DFT results

Q: What does r2SCAN+rVV10 on rev-vdW-DF2 geometries give for an ordered monolayer of the phosphonic acid C12H27O3P (R-PO(OH)2 → RPO3H* + H*, R = dodecyl, H* on a surface anion) on uncoated AlN(10-10) substrate (remark: this kind of calculation missed its lab check; at one density or more, protons moved, so the layer isn't quite the equation's product; at one density or more, the molecules pull a cation off the surface, and may etch it)?
A: The surface density that minimises the energy per adsorbed molecule (2.59, 3.24 and 4.32 compared) is 3.24 molecules/nm².

Q: What does r²SCAN give for N in an interstitial position in Cu2Al3 in No. 164 (one host Cu atom pushed out of its lattice position)?
A: The relaxation volume in a 180-site supercell is 3.2 Å³, the distance from the point-defect atom to the closest aluminum atom is 1.86 Å and the Bader charge on the N point-defect atom is -2.56 e.

Q: What does PBEsol on rescaled r2SCAN geometries give for S in an interstitial position in Mo2C (molybdenum hemicarbide) in No. 60 (lowest-energy site, S referenced to H2S with H2 as by-product) (remark: not checked against measurements; the lowest interstitial has a host atom off its site, which may take a high barrier to reach; in the undisturbed crystal it would dissolve less, bind to vacancies more strongly and perhaps move faster)?
A: The energy of solution ΔE_sol (ZPE not included) is 2.95 eV and the energy of dissolution (r2SCAN ZPVE included) is 2.89 eV.

Task: estimate the r2SCAN+rVV10 result for ZrO2 in the tetragonal P42/nmc phase with 6.25% yttrium and 3.12% molybdenum substitution on the cation sublattice (fully relaxed Zr29Y2MoO64 supercell, one special quasi-random structure) (remark: not checked against measurements).
Answer: shortest pseudocubic lattice parameter 5.096 Å, intermediate pseudocubic lattice parameter 5.115 Å and longest pseudocubic lattice parameter 5.192 Å

Q: What does optB86b-vdW on r2SCAN geometries give for Na migration by the interstitial mechanism in Nb4N3 in I4/mmm (remark: not checked against measurements)?
A: The activation energy for migration within the (001) plane is 2.59 eV, the upper limit on the migration energy for diffusion in all three dimensions is 3.48 eV and the dissolution energy of Na at the rate-limiting saddle point (reference: bulk sodium) is 9.91 eV.

Task: estimate the r²SCAN result for interstitial Ge in HfC in Fm-3m (remark: not checked against measurements; it pushes an atom of C off its site).
Answer: Ge defect formation energy (reference: elemental bulk Ge) 6.89 eV

Q: What does r2SCAN+rVV10 give for a (001)-oriented ferroelectric KNbO3 film (P4mm) sandwiched between short-circuited cobalt-terminated CoAl(001) electrodes (16 cation planes thick, ending in NbO2 below and KO above, CsCl-type CoAl strained to fit the film, abrupt single-domain model, polarized toward the top interface, reached by spontaneous reversal from the opposite polarity, planes counted from the interface that the polarization points away from) (remark: not checked against measurements)?
A: The mean Bader charge per cation in cation plane 13 is 2.86 e, the mean Bader charge per cation in cation plane 14 is 0.83 e, the mean Bader charge per cation in cation plane 15 is 2.80 e and the mean Bader charge per cation in cation plane 16 is 0.77 e.

Task: estimate the ωB97M-V/SMD//B3LYP-D4 result for the aqueous reaction SiF3-N(SiH3)2 + F⁻ (Si–N cleavage, SiN_x cluster model) (plus 4 explicit H2O, etchant conc. 1 M, proceeding associatively) (remark: this method missed its lab check; the change with temperature is unreliable; ωB97M-V's Si-N barriers are far below those from measured etch rates).
Answer: Δ‡G at 80 °C (greatest increase from the reactants or any preceding local minimum) 57.6 kJ/mol and log10 of the per-bond transition state theory rate in s⁻¹ at 80 °C in 1 M etchant 4.3